Simulation summary

1. MgZr3Ir2NiIn2 [Amm2]: r2SCAN E_form -0.65 eV per atom
2. Sn2Si2CGe3 [Cmm2], +3% [001]/[010] shear strain: revTPSS average DOS within approximately ±0.2 eV of the Fermi level 0.173 states/eV per atom
3. Pd2Rh2Cu [Cmcm], on the lattice of Ni2Pd2Cu: r2SCAN average DOS within approximately ±0.2 eV of the Fermi level 1.342 states/eV per atom
4. Ir3Ge7-type Mo3Sb7, uniaxial strain ε = -1% along [001]: r2SCAN mass density 8.536 g/cm³, ⟨dNN⟩ 2.807 Å, shortest Mo–X distance (X in the first shell) 2.793 Å, longest Mo bond length in the first coordination shell 3.059 Å, mean transverse normal strain 0.327 %
5. C9H7N3 [P-1]: r²SCAN+D3(BJ) E_form 0.07 eV per atom
6. CsNa2NbSe4 [I-42m]: LDA average volume per atom 30.4 A^3/atom
7. CuSiO3 [Pmma], (001)-plane biaxial strain: -0.8%: r²SCAN+D3(BJ) (remark: not the ground state) highest spin magnetic moment among all atomic sites 0.694 μB, total energy per atom referenced to zero strain 0.957 meV/atom, mean in-plane stress (negative in compression) -1.518 GPa
8. PdSeBr [C2/m]: GW (G₀W₀@HSE06) calculated electronic band gap 2.06 eV
9. IrCo4Ni2 [R3m], (0001)-plane biaxial strain: -3%: r2SCAN average DOS within approximately ±0.2 eV of the Fermi level 0.887 states/eV per atom, spin polarisation in the vicinity of the Fermi level -56.11 %, highest spin magnetic moment among all atomic sites 1.906 μB, total energy per atom referenced to zero strain 37.82 meV/atom, mean in-plane stress (negative in compression) -18.33 GPa
10. Sr2MgH6 [P-3m1], uniaxial strain ε = +1% along [11-20]: LDA calculated electronic band gap 2.37 eV
11. SbSc3Se6 [P2_1/m]: rev-vdW-DF2 E_form -1.33 eV per atom
12. PtCuF4 [Immm], uniaxial strain ε = +3% along [100]: HSE06 (remark: doubtful: the k-mesh, or the interpolation on it, may be too coarse) highest spin magnetic moment among all atomic sites 0.726 μB
13. RuCoNi2Si8 [R-3m], at 6 GPa: r²SCAN+rVV10+SOC calculated electronic band gap 0.00 eV
14. CoNi3Se4 [P-43m], (110)-plane biaxial strain: -0.5%: PBEsol+SOC calculated electronic band gap 0.00 eV
15. Mo7Co6 [R-3m]: HSE06 average DOS within approximately ±0.4 eV of the Fermi level 0.580 states/eV per atom
16. Ni8AgAu3 [P-6m2]: r2SCAN average DOS within approximately ±0.4 eV of the Fermi level 1.171 states/eV per atom, highest spin magnetic moment among all atomic sites 0.810 μB
17. K2O, 2D sheet: PBEsol (remark: without LO-TO splitting) highest optical phonon frequency at Γ 298 cm-1
18. cubic CsPbCl3 [Pm-3m], uniaxial strain ε = +2% along [110]: r2SCAN mass density 4.039 g/cm³, ⟨dNN⟩ 3.063 Å, shortest Cl–X distance (X in the first shell) 2.835 Å, longest Cl bond length in the first coordination shell 2.846 Å, mean transverse normal strain -0.745 %; vs measured: unstrained CsPbCl3 (cubic perovskite, Pm-3m): density 4.168 g/cm³ (323 K, X-ray density)
19. Mn3GeN2 [P6_3/mmc]: PBEsol E_form -0.31 eV per atom
20. Fe2ZnSi [P4/mmm], uniaxial strain ε = +3% along [001]: TM average DOS within approximately ±0.2 eV of the Fermi level 0.928 states/eV per atom, average vF 2.745 10⁵ m/s, spin polarisation in the vicinity of the Fermi level -69.50 %, highest spin magnetic moment among all atomic sites 0.726 μB, total energy per atom referenced to zero strain 4.535 meV/atom, uniaxial stress (tension positive) 4.727 GPa
21. MgHf5 [P-62m]: OFR2 calculated electronic band gap 0.00 eV
22. TiWCo6 [Fm-3m]: vdW-DF2 bulk modulus K 212 GPa
23. Hf2CN [Pmm2]: r2SCAN average volume per atom 12.0 A^3/atom
24. B19 MoPt, uniaxial strain ε = +1% along [100]: PET-MAD-S 1.6 (machine-learned potential) average volume per atom 15.2 A^3/atom
25. Ti2NbNi3Cu3Al3 [Imm2], at 5 GPa: r2SCAN lattice parameter a 4.151 Å, lattice constant b 12.46 Å, cell length c 5.911 Å, mass density 6.911 g/cm³, ⟨dNN⟩ 2.517 Å, shortest Ti–X distance (X in the first shell) 2.515 Å
26. VB2F8 [C2/m]: r²SCAN+D3(BJ) average volume per atom 11.5 A^3/atom
27. BiH3 [Ama2]: r²SCAN+D3(BJ) (remark: doubtful: it relaxed to a cell whose proportions differ from the given one's by over 8%) calculated electronic band gap 3.22 eV
28. Sr3Zn2P4 [C2/m]: PBEsol lowest optical-branch frequency at the BZ center (negative for an imaginary mode) 90.72 cm-1
29. Sn3As2Se6 [P-3]: PBEsol average volume per atom 27.3 A^3/atom
30. In5Ga2PSb6 [R3m], (0001)-plane biaxial strain: +1%: r2SCAN lattice strain perpendicular to the (0001) planes -0.529 %
31. alpha-rhombohedral B, uniaxial strain ε = -0.8% along [11-20]: HSE03 calculated electronic band gap 1.80 eV; vs measured: unstrained B (β-rhombohedral, R-3m): band gap 1.56 eV (intrinsic, approximate)
32. Nb3Ru5Ir4 [Pmmm]: r²SCAN+rVV10 average DOS within approximately ±0.4 eV of the Fermi level 0.787 states/eV per atom